crystal & symmetry & system & theory & remark & result & measured \\
\hline
nitrogen substituting for oxygen in amorphous InGaZnO$_4$ with a low density of 4.75 g/cm³ & - & on a fourfold-coordinated O site with Zn (1.95, 2.00, 2.05 Å) and In (2.06 Å) neighbors in the pristine host & HSE06 (relaxed in HSE06) & a learned potential made the glass; not checked against measurements, and a related check on crystals missed; one site in one model & energy change on filling the oxygen vacancy from ½N$_2$ (charge 0 before and -1 after, Fermi level at the conduction band edge, negative if favourable) 0.79 eV; energy change on filling the oxygen vacancy from ½N$_2$ (charge +2 before and -1 after, Fermi level at the conduction band edge, negative if favourable) 0.37 eV & - \\
reaction N2* → 2 N* on Si-terminated hexagonal MoSi2(10-11) & - & - & harmonic transition-state theory on rev-vdW-DF2 & this method missed its lab check on barriers; the surface itself rearranges & log10 of the rate constant of the forward reaction in s⁻¹ at 200 °C 5.3; log10 of the rate constant of the forward reaction in s⁻¹ at 300 °C 6.5; log10 of the rate constant of the forward reaction in s⁻¹ at 400 °C 7.3 & - \\
amorphous mixed oxide of indium, gallium and zinc in the atomic proportions 2:1:1 & - & H atom (of a hydroxyl; nearest O at 1.018 and 1.49 Å; its O has Ga at 1.84 Å (which has 4 O), In at 2.12 Å (5 O)) at interstitial H (charge -1; as a hydroxyl; nearest metals Ga at 2.4 Å, Zn at 2.5 Å, In at 2.6 Å, Zn at 2.7 Å and Ga at 3.1 Å) & HSE06 on r2SCAN geometries & such values missed their lab check, which had only other elements; a learned potential made the glass; metals trap two of the electrons, and in HSE06 such forms are almost never as stable as charge +1; includes a lasting rearrangement of the glass & C_Q (e²qQ/h) of ²H 0.151 MHz; EFG asymmetry parameter η 0.13 & - \\
4H-SiC & P63mc & B on Si's site, 4H polytype, hexagonal (h) Si site, charge -1, no free-carrier scattering, averaged over directions & HSE06 (partly with r2SCAN force constants) + T-matrix and Boltzmann transport & the same calculation in r2SCAN missed its lab check on dopants that give free carriers; the defect's scattering is probably a little low & defect concentration for a 10% reduction in lattice thermal conductivity at 300 K 5.1e+19 cm^-3; defect concentration for a 50% reduction in lattice thermal conductivity at 300 K 9.4e+20 cm^-3 & - \\
amorphous SiO$_2$ with a surface OH density of 4.1 nm⁻² & - & Cl atom (bonded to B; accepting an H bond from O; one of 3 alike) of intact adsorbed BCl3, adsorbate coverage of 0.69 per nm² & HSE06 ΔSCF on r2SCAN+rVV10 geometries & its lab check passed, but had no case like this; one small patch, and a learned potential made the glass; the surface is metastable, as it has a lower form & Cl 2p3/2 binding energy (referenced to the vacuum level of the adsorbate-free surface, calibrated to one measured line) 205.14 eV & - \\
amorphous mixed oxide of indium, gallium and zinc in the atomic proportions 10:1:1 & - & Zn atom (bonded to 4 O; to 5 O without the defect; 2.09 Å from the defect) at an O vacancy (charge +2; the missing O was bonded to 3 In and 1 Zn; nearest metals Zn at 2.1 Å, In at 2.2 Å, In at 2.3 Å, In at 2.3 Å and Ga at 3.4 Å) & r2SCAN & not checked against measurements; a learned potential made the glass; without the cell's charged background, about 0.2 eV higher per unit of positive charge; with the core hole its sign may differ & initial-state contribution to the Zn 1s binding energy shift from the average over Zn atoms in the defect-free film -0.01 eV; initial-state chemical shift of the Zn 1s XPS binding energy from the same atom's defect-free value 0.48 eV & - \\
rutile TiO2 with 1 Hf for Ti in 8 formula units & - & (001) film at +2% biaxial strain, space group P1 & PBEsol & not checked against measurements & strain energy relative to the unstrained cell 24.2 meV per formula unit; average in-plane stress (tensile positive) 5.6 GPa & - \\
AlN & - & H interstitial (H$_{\mathrm{i}}$), S = 1/2 center, net charge 0, symmetry ~C3v & PBEsol on HSE06 geometries & this charge is never the stable one & total net spin on aluminum atoms 0.11 electrons; total net spin on hydrogen atoms 0.49 electrons; total net spin on nitrogen atoms 0.41 electrons & - \\
adsorbate-free Si(001)-(2x1) & - & band of the twist of SiH2 bonded to two Si (mixed with the wag of SiH2 bonded to two Si; one mode per cell) at the reacting site after the step Si2H6(g) → Si2H5* + H* (at the two atoms of one dimer (bare Si and bare Si)), 2.4 nm² per periodic cell & rev-vdW-DF2 & the product may have lower forms & harmonic frequency ω 632 cm^-1 & - \\
β-Si$_3$N$_4$ & - & Zr on the Si site (ZrSi), μ$_{tot}$(q = 0) = 0 μB, μ$_{tot}$(q = -1) = 1 μB & DD-r2SCAN & - & (-/0) thermodynamic transition level above the valence band edge 5.03 eV; (-/0) thermodynamic transition level below the conduction band edge 1.92 eV & - \\
bare Ru(0001) & - & reaction HfCp(NMe2)3 → C11H22HfN3* + H* (by C-H scission; HfCp(NMe2)3 = (cyclopentadienyl)tris(dimethylamido)hafnium) at a full inhibitor layer of trimethylamine (bound by NMe3 → C3H8N* + ½ H2; 3.2 per nm²), 1.57 nm² cell, gas at 10 Pa & transition-state theory on r2SCAN+rVV10 & not checked against measurements; an unconfirmed saddle; assumes that the H is carried off; the inhibitors move aside, over an unknown barrier; with estimated vibrations & common logarithm of the net per-site reaction rate in s⁻¹ at 150 °C, competition from other reactions ignored -12.1; common logarithm of the net per-site reaction rate in s⁻¹ at 250 °C, competition from other reactions ignored -11.1; common logarithm of the net per-site reaction rate in s⁻¹ at 350 °C, competition from other reactions ignored -10.4 & - \\
Ni(Me-amd)2 adsorbed on Ni/Si-terminated NiSi(111) & - & Me-amd: N,N'-dimethylacetamidinate & r2SCAN+rVV10//rev-vdW-DF2 & the same calculation in rev-vdW-DF2 missed its lab check & adsorption energy, with more negative values meaning stronger binding -5.34 eV; formation energy referenced to solid Ni and gas-phase CH$_4$, NH$_3$ and H$_2$ 6.36 eV & - \\
aqueous half-reaction [WO2(OH)2(H2O)2] + e⁻ ⇌ [WO(OH)4(H2O)]⁻ & - & - & ωB97M-V/C-PCM//B3LYP-D4 with no outer waters and a literature proton hydration energy & the same calculation in ωB97M-V/SMD missed its lab check & standard-state reduction potential referenced to SHE -0.60 V & - \\
AuAl & P21/m & Au on Al's site, site of multiplicity 2 and symmetry m, lowest such form found, cell with β = 92° & PBEsol + dilute-defect thermodynamics & not checked against measurements & E$_f$^eff (300 °C, stoichiometric) 0.96 eV; Arrhenius formation energy at 300 °C in Al-rich material (0.2 at.% excess Al) 1.93 eV; Arrhenius formation energy at 300 °C in Au-rich material (0.2 at.% excess Au) -0.01 eV & - \\
NbB$_2$ & P6/mmm, hexagonal & - & r2SCAN & - & unit cell dimension a 3.102 angstrom; c-axis lattice parameter 3.324 angstrom & a = 3.089, c = 3.3 Å (ε, AlB2 type) \\
interstitial H near the interface between nitrided SiO$_2$ and the polar faces of 4H-SiC & - & 2.1 Å into the 4H-SiC from interface 2, the C face, (000-1), of 4H-SiC against nitrided SiO2, bonded to 1 C at charge +1, bonded to 1 C at charge -1 & HSE06 & one site in one model; this method missed its lab check & isotropic C$\bar{1}$3 hyperfine coupling of the atom with the most spin at charge state 0 91.8 MHz & - \\
rock salt AlN with Ca on 16.7% of the cation sites and Hf on 16.7% of the cation sites & - & stress-free, one quasi-random Al32Ca8Hf8N48 cell & r2SCAN & the same calculation in r2SCAN+rVV10 missed its lab check & energy relative to the wurtzite-type (B4) structure 257.1 meV per formula unit & - \\
rupture of the Si–O bond of Si(OH)$_3$-OB(OH)$_2$ (a molecular model of borosilicate glass) by the OH⁻ anion in water & - & 3 extra explicit H2O, [etchant] = 1 M, associative pathway & ωB97M-V/C-PCM//B3LYP-D4 & this method missed its lab check & free energy of the pre-reaction complex with respect to the isolated reactants at 25 °C -34.2 kJ/mol; Gibbs energy of activation for TS1 measured from the separated reactants (Si-O formation and H transfer, 25 °C) 25.3 kJ/mol; ΔG of the adduct intermediate with respect to the separate reactants at 25 °C -8.3 kJ/mol; ΔG(isolated reactants → transition state 2) for cleavage of the Si–O bond at 25 °C 9.4 kJ/mol; Gibbs free energy change from the separated reactants to the product complex at 25 °C -32.9 kJ/mol & - \\
MgO & - & migration of the N$_{\mathrm{O}}$–v$_{\mathrm{O}}$ pair, path: the lowest for long-range travel, charge +1 & PBEsol & a rival form or path lies close; not checked against measurements & pressure derivative of the migration barrier, dE_m/dP 3.5 Å^3; strain derivative of the migration barrier for biaxial strain in the (001) plane (tensile positive), minimum over orientations -109 meV/%; rate of change of the diffusion barrier with equibiaxial tensile strain in the (001) plane, highest value over orientations -18 meV/%; lower limit over orientations of the slope of hopping barrier versus tensile strain, uniaxial loading along [110] -179 meV/%; highest change in migration barrier per unit tensile strain over all orientations, uniaxial stress along [110] 76 meV/% & - \\
substrate-free alpha-Al$_2$O$_3$ film (R$\bar{3}$c corundum) with (10$\bar{1}$0) orientation and 12 layers of cations & - & reference cell for hkl: 4.8 × 4.8 × 13.0 Å, adsorbate loading per face: 6 HF per 62 Å² & r2SCAN+rVV10 & not checked against measurements & mean d(M–H$_2$O) for surface H$_2$O bonded to 1 cation 1.87 angstrom; mean QTAIM charge of surface H$_2$O with 1 nearest-neighbour cation 0.00 e & - \\
free-standing (101) slab of polar orthorhombic (Pca21) Hf$_{0.5}$Zr$_{0.5}$O$_2$ with 8 cation layers & - & polar axis: c, ordering: alternate Hf/Zr planes, surface substitution: O → NH, count on each face: 3 per 37 Å² cell & r2SCAN+rVV10 & not checked against measurements; includes the effect of the field from its faces' net charge; it may have no barrier to the lower form; only metastable & excess normal force per unit width per face along the 5.04 Å cell edge (positive in tension) -4.37 N/m; half the slab's total excess 2D stress perpendicular to the 5.04 Å lattice vector (tensile positive) 2.00 N/m; magnitude of the excess shear stress per face along the 5.04 Å cell edge 1.89 N/m & - \\
free-standing (011) slab of polar orthorhombic (Pca21) ZrO$_2$ with 8 cation layers & - & polar c axis, 38 Å² surface cell with 4 H$_2$O adsorbed per face and 1 H⁺ moved from the P+ face to the P− face & r2SCAN+rVV10 & not checked against measurements & cation layer 1 effective coordination number (layers numbered from the +P face) 6.4; cation layer 2 effective coordination number (layers numbered from the +P face) 6.9; cation layer 3 effective coordination number (layers numbered from the +P face) 6.8; cation layer 4 effective coordination number (layers numbered from the +P face) 6.7; cation layer 5 effective coordination number (layers numbered from the +P face) 6.8; cation layer 6 effective coordination number (layers numbered from the +P face) 6.7 & - \\
O at the Σ13 (320)[001] symmetric tilt grain boundary in fcc Cu & - & interstitial, 4.34 solute atoms per nm² & r2SCAN & the solute changed the boundary's structure & minimum O-Cu internuclear distance 1.96 angstrom; Bader charge on the oxygen solute -1.12 e; solute-induced expansion normal to the boundary (relative to the clean boundary) 0.31 angstrom & - \\
gaseous MoCp(NH2) & - & name: amido(cyclopentadienyl)molybdenum & ωB97M-V//ωB97X-D3(BJ) & - & proportion of Mo 4d character in the vertically ionised molecular orbital 83 %; proportion of C 2p character in the vertically ionised molecular orbital 16 %; root-mean-square radius of the orbital emptied on vertical ionisation 1.5 angstrom & - \\